Li2CdC2O6 (No. 148) was studied in r2SCAN+rVV10, where its ΔE(VB1–VB2) equals 0.14 eV.
Cu2Ba3Cs2Sb2S10 (No. 12) was studied in r2SCAN+rVV10, where its me* (DOS) equals 4.2 m_0, its effective density of states in the conduction band at 300 K equals 2.2e+20 cm⁻³, its energy of the next conduction band above the lowest one equals 0.06 eV, its mh equals 3.5 m_0, its m*_DOS,h equals 5.5 m_0 and its effective DOS Nv (T = 300 K) equals 3.3e+20 cm⁻³.
Ga2S3 (No. 36) was studied in r2SCAN+rVV10, where its theoretical band-gap energy equals 2.1 eV. In the lab, Ga2S3 (α, monoclinic, Cc) shows an optical gap of 3.44 eV.
MnPd4Al5 (P4/mmm) was studied in r2SCAN, where its occupation n_3d per Mn atom equals 5.8, its centre of gravity of the occupied Mn 3d states with respect to the Fermi energy equals -2.58 eV, its occupation n_4d per Pd atom equals 9.4, its centre of gravity of the occupied Pd 4d states with respect to the Fermi energy equals -4.18 eV, its occupation n_3p per Al atom equals 2.2 and its centre of gravity of the occupied Al 3p states with respect to the Fermi energy equals -4.21 eV.